Simulation summary

r²SCAN predicts that an O atom (bonded to 1 Ga and 3 Zn; 2.73 Å from the defect) at interstitial H (charge -1; as H on metal; nearest metals Ga at 1.7 Å, Zn at 1.8 Å, Ga at 2.5 Å, In at 2.9 Å and In at 3.2 Å) in amorphous InGaZnO4 (cooled at 3 K/ps) (remark: such values missed their lab check; a learned potential made the glass; usually not the lowest form at this charge) has an oxygen-17 quadrupolar coupling C_Q of -3.25 MHz and a ηQ of 0.85.